Simulation summary

At the SevenNet-l3i5 (machine-learned potential) level, ordered In$_{0.5}$Ga$_{1.5}$O$_{3}$ (space group R$\bar{3}$) (ordering with R$\bar{3}$ symmetry, 50% of pairs unlike) shows an E − E(R3 ordering) of 7.964 meV atom⁻¹. At the DFT-PBEsol level, ordered Ga$_{0.5}$Al$_{1.5}$O$_{3}$ (space group R32) shows an E − E(R3 ordering) of 2.004 meV atom⁻¹. According to TPSS, ScIn3O6 (space group R32) (R32 order with 50% unlike pairs) (remark: doubtful: it includes the strain energy of another functional's geometry) has an E − E(R3 ordering) of 1.312 meV atom⁻¹. According to DFT-PBE, Sc$_{2}$InGaO$_{6}$ (space group R32) (ordering with R32 symmetry, 100% of pairs unlike) has an E − E(R3 ordering) of 22.53 meV atom⁻¹. According to r2SCAN+D3(BJ), Ga$_{3}$ScO$_{6}$ (space group R32) has an E − E(R3 ordering) of 9.767 meV atom⁻¹. According to RPBE, Sc$_{3}$GaO$_{6}$ (space group R$\bar{3}$) (remark: doubtful: it includes the strain energy of another functional's geometry) has an E − E(R3 ordering) of -5.014 meV atom⁻¹. At the DFT-PBEsol level, ScAl$_{3}$O$_{6}$ (space group R32) (ordering with R32 symmetry, 38% of pairs unlike) shows an E − E(R3 ordering) of 4.887 meV atom⁻¹. According to DFT-PBE, ordered In$_{1.5}$Ga$_{0.5}$O$_{3}$ (space group R$\bar{3}$) (ordering with R$\bar{3}$ symmetry, 12% of pairs unlike) has an E − E(R3 ordering) of 6.968 meV atom⁻¹.